{"compound": "rhombohedral SrBi2S4", "space_group": "R-3m", "method": "r2SCAN", "net moment [μB per atom]": 0.00}